Computed values

compound & symmetry & functional & result \\
\hline
Ta$_2$NbGa & P4/mmm & r²SCAN & Ta 5d partial density of states at the Fermi level per eV per Ta atom 0.55; Nb 4d partial density of states at the Fermi level per eV per Nb atom 0.32; Ga 4s partial density of states at the Fermi level per eV per Ga atom 0.003; Ga 4p partial density of states at the Fermi level per eV per Ga atom 0.052 \\
NaGd$_2$OsO$_6$ & P2$_1$/c & r²SCAN & modulus of the Gd atomic spin moment with SO coupling 6.81 μB; modulus of the Os atomic spin moment with SO coupling 1.32 μB \\
La$_8$AuIn$_2$ & C2/m & r²SCAN & mean La Bader volume 30.5 Å3; mean Au Bader volume 36.5 Å3; mean In Bader volume 39.7 Å3 \\
MgP$_4$O$_6$Cl$_{10}$ & P$\bar{1}$ & HSE06 & calculated bandgap energy 5.5 eV \\
La3YSb2 & Immm & r2SCAN+rVV10 & nearest-neighbour La–Y distance 3.27 angstrom; nearest-neighbour Y–Sb distance 3.29 angstrom; nearest-neighbour La–Sb distance 3.35 angstrom \\
MgMnTe$_4$ & P2$_1$/c & r²SCAN & mean combined spin moment of each Mn atom and the polarization it induces 4.9 μB \\
Ta$_6$Fe$_5$Ru & Cmmm & r²SCAN & nearest-neighbour Ta–Fe distance 2.64 angstrom; nearest-neighbour Ta–Ru distance 2.69 angstrom \\
ScRhSb & F$\bar{4}$3m & r²SCAN & reflectance at 450 nm 48 %; reflectance at 550 nm 38 %; reflectance at 633 nm 32 %; reflectance at 650 nm 30 % \\
Hf$_2$RhAl$_3$ & P6$_3$/mmc & r²SCAN & elastic stiffness C11 260 GPa; elastic stiffness C12 87.6 GPa; elastic stiffness C13 92.8 GPa; elastic stiffness C33 283 GPa; elastic stiffness C44 108 GPa \\
Nb$_3$Au & P4/mmm & r²SCAN & ε″ (interband, 0.5 eV) 84; ε″ (interband, 0.75 eV) 52; ε″ (interband, 1 eV) 45; ε″ (interband, 1.25 eV) 44; ε″ (interband, 1.5 eV) 35; ε″ (interband, 2 eV) 24 \\
HfZr2NbO & P4/mmm & r²SCAN & small-sphere absorption in water over the 400–700 nm range 15 μm²/μm³; small-sphere absorption in water over the 700–1350 nm range 4.2 μm²/μm³ \\
SrRhBi$_3$ & Pmn2$_1$ & r2SCAN+rVV10 & unscreened Drude plasma energy 3.08 eV; minimum principal-axis bare plasma energy ħω_p,min 2.95 eV; energy of the lowest plasmon mode 13.24 eV; α$_s$ (opaque sample) 44 %; light transmittance τ$_v$ of a 10 nm layer 24 %; hyperbolic spectral bandwidth Δ(ħω) 0.00 eV \\